Computed values

According to PET-OMAD-S (machine-learned potential), W2IrRh3Al2 (Cmcm) has a GH of 135.4 GPa, an isotropic Young's modulus in the Voigt–Reuss–Hill (VRH) scheme of 343.3 GPa, a highest zone-center phonon frequency of the computed cell of 402.9 cm-1, a total energy with respect to the I4mm-ordered phase of -0.396 meV per atom, a Voigt-Reuss-Hill Poisson ratio ν_VRH of 0.268 and a vL (polycrystal) of 5.558 km s⁻¹.